Computed values

Q: What does PBEsol on r2SCAN geometries give for Rh replacing N in NNb (P-6m2) (remark: not checked against measurements)?
A: The solution energy (against bulk Rh and N2) is 8.94 eV.

Task: estimate the r²SCAN result for a Zn atom (bonded to 3 O; 3.27 Å from the defect) at interstitial H (charge +1; as a hydroxyl; nearest metals Ga at 2.4 Å, Zn at 2.6 Å, Zn at 2.7 Å, In at 2.7 Å and Ga at 3.0 Å) in amorphous In-Ga-Zn-O (In:Ga:Zn = 2:1:3) (remark: such values missed their lab check; a learned potential made the glass; the sign means little, as η is near 1).
Answer: quadrupole coupling C_Q of ⁶⁷Zn 47.0 MHz and field-gradient asymmetry η 0.92

Task: estimate the RPBE//r2SCAN+rVV10 result for the etch step (*C)2CH2 → the surface without it + CH2(g) (CH2 leaving; once the site has reacted with 1 H2) on diamond(111) bearing one H atom on each of its top C atoms (simulation cell of 0.88 nm²) (remark: r2SCAN+rVV10 missed its lab check on barriers; a spin crossing wasn't calculated; the path was followed in a higher electronic state).
Answer: activation barrier 3.71 eV, reverse barrier (from the adsorbed products) 0.49 eV and overall barrier (largest rise from any state to a later one, desorption included) 3.71 eV

Q: What does r²SCAN give for a pair made of a C-on-Si antisite and vanadium replacing Si in 4H-CSi (ground-state structure at each charge state q) (remark: not checked against measurements)?
A: The lowest principal value of the elastic dipole (positive if it expands the crystal) (charge 0) is -12.7 eV, the middle principal value of the elastic dipole (positive if it expands the crystal) (charge 0) is -9.3 eV and the highest principal value of the elastic dipole (positive if it expands the crystal) (charge 0) is -4.8 eV.

Task: estimate the harmonic transition-state theory on r2SCAN+rVV10//rev-vdW-DF2 result for the reaction Ru(PhEt)(chd)* → Ru(cyclo[C(CHCH3)CHCHCHCHCH])(chd)* + H* on Ru(0001) (PhEt: ethylbenzene, chd: 1,3-cyclohexadiene) (remark: the same calculation in rev-vdW-DF2 missed its lab check on barriers; an adsorbate's ring lies on the surface, and has nearly left its metal).
Answer: log10 of the backward rate constant in s⁻¹ (300 °C, per site at unit coverages) -14.8

Task: estimate the r2SCAN on HSE06 geometries result for a pair made of Lu replacing Hf and W replacing Hf in monoclinic HfO₂ (charge 0, spin 1/2, about C1 symmetry, nucleus: Hf with 7 O at 2.04 to 2.32 Å, 3.41 Å from the atom with the most spin) (remark: hardly checked against measurements for such a metal; the isotropic part lacks core polarization).
Answer: isotropic ¹⁷⁷Hf hyperfine coupling a 5.79 MHz and axial ¹⁷⁷Hf hyperfine coupling b (A∥ = a + 2b) 0.71 MHz

Q: What does r2SCAN+rVV10 give for the germanium (110) surface, fully hydrogen-terminated with one H per top Ge atom, after adsorbing 4.4 HF per nm² (surface area of 1.36 nm² per cell) (remark: a rebuilt layer, which a real surface needn't reach)?
A: The mean Bader charge (added F bonded to 1 Ge) is -0.72 e and the mean F-Ge bond length (added F bonded to 1 Ge) is 1.730 Å.

Task: estimate the rev-vdW-DF2 result for the reaction Rh(cod)(Cp)* → Rh(cyclo[CH2CH2CHCHCH2CHCHCH])(Cp)* + H* on Rh(211) precovered with 7.3 CO per nm² (1.78 nm² cell, cod: 1,5-cyclooctadiene) (remark: the barrier may be far too high, as the path may not begin at the reactant's lowest pose).
Answer: C-H distance in the transition state (breaking bond) 1.55 Å, magnitude of the transition state's imaginary frequency (rigid slab) 965 cm-1, net Bader charge on the adsorbate in the transition state 0.31 e and zero-point correction to the forward barrier -0.21 eV

Task: estimate the LDA result for (Mg, Zr) co-doped layered hexagonal GaN with 8.33% Mg and 8.33% Zr on the cation sites, layers held flat (in-plane cell vectors of the wurtzite phase's (0001) plane scaled by +2% biaxial strain, one special quasi-random Ga₄₀Mg₄Zr₄N₄₈ cell) (remark: not checked against measurements).
Answer: lattice constant a 3.271 Å and lattice constant c 4.763 Å

Task: estimate the r2SCAN+rVV10//rev-vdW-DF2 result for CH₃NHCCH* on Al/Cu-terminated θ-CuAl₂(101) (remark: the same calculation in rev-vdW-DF2 missed its lab check).
Answer: adsorption energy (negative if bound) -2.88 eV and formation energy (against CH4(g), NH3(g) and H2(g)) 3.69 eV

Task: estimate the binary-encounter-Bethe (BEB) theory on G0W0 levels//ωB97X-D3(BJ) result for gaseous RhOI (name: iodooxorhodium) (remark: not checked against measurements).
Answer: total electron-impact ionization cross section at 10 eV 0.191 Å², total electron-impact ionization cross section at 12 eV 1.22 Å², total electron-impact ionization cross section at 15 eV 3.12 Å², total electron-impact ionization cross section at 20 eV 5.94 Å², total electron-impact ionization cross section at 30 eV 9.50 Å² and total electron-impact ionization cross section at 50 eV 12.1 Å²

Task: estimate the PBE0-D3(BJ)//ωB97X-D3(BJ) result for the gas-phase proton-transfer reaction MoCl₂F₄ + HCl → MoCl₃F₃ + HF (remark: the same calculation in ωB97M-V missed its lab check on activation energies).
Answer: activation enthalpy at 298 K (from separated reactants, singlet path) 78.0 kJ/mol